[r2SCAN+rVV10] bare TiO2-terminated tetragonal SrTiO3(001) after adsorption of 0.8 HBr per nm², periodic surface cell, 1.21 nm² in area: mean Bader charge before modification of surface Ti bonded to 1 Br of the added atoms = 2.29 e, mean Bader charge of surface Ti bonded to 1 added Br, after modification = 2.28 e, initial mean bond distance to back-bonded O neighbours, intact bonds, for surface Ti that takes up 1 added Br = 1.929 Å, mean Ti–O back-bond length after modification, intact back bonds of surface Ti bonded to 1 added Br = 2.012 Å